DFT results

r²SCAN run on K2TaNbO6 (Imm2) finished: effective mass of electrons = 0.48 mₑ
r²SCAN run on NaLa2TlSe3S (P1) finished: mean atomic volume = 30.1 Å3/atom